First-principles data

HSE06@PBE run on SrLaGaO₄ (strontium lanthanum gallate) (I4mm, #107), -0.5% biaxial strain in the (100) plane finished: computed direct band gap = 5.471 eV
RPBE run on YGaAl2N4 (P-42m) finished: computed direct band gap = 2.720 eV
HSE06@PBE run on SiP (silicon monophosphide), two-dimensional structure finished: computed direct band gap = 2.615 eV
rSCAN run on Ba2ZrTiO6 (P4mm), on the lattice of Pb2ZrTiO6 finished: computed direct band gap = 2.955 eV